{"formula": "Ni6ZnSb", "sg": "P-6m2, #187", "case": "121Sb Mössbauer spectroscopy", "xc": "DFT-r2SCAN", "isomer shift against InSb (Sb) [mm/s]": 3.43, "quadrupole coupling (Sb) [mm/s]": 1.06, "field gradient Vzz (Sb) [×10²¹ V/m²]": -2.42, "field gradient's asymmetry (Sb)": 0.32}
{"formula": "La4Bi3Sb", "sg": "P2/c, #13", "case": "121Sb Mössbauer spectroscopy", "xc": "r2SCAN+rVV10", "isomer shift against InSb (Sb) [mm/s]": 1.08, "quadrupole coupling (Sb) [mm/s]": 0.09}